Calculated properties

With PET-MAD-S 1.6+D3(BJ) (machine-learned potential), we obtain for a neutral Hg antisite on the Se site (Hg_Se) in tetragonal ordered HgSe0.5S0.5 (P-4m2, #115) (32-atom simulation cell, with respect to the elemental phases) an E_form of 1.60 eV. Measurements on Si (P63/mmc) find a = 3.8, c = 6.28 Å (Si(IV), hexagonal hP4, 293 K, metastable phase). Measurements on Si (phase not stated) find a density of 2.33 g/cm³ (p+ diffused layer). Calculations on lonsdaleite elemental silicon with PBEsol yield a cell parameter a of 3.830 Å, a c-axis length of 6.332 Å, a ρ of 2.319 g cm⁻³, an average nearest-neighbor distance ⟨dNN⟩ of 2.351 Å and a minimum interatomic distance excluding H atoms of 2.351 Å.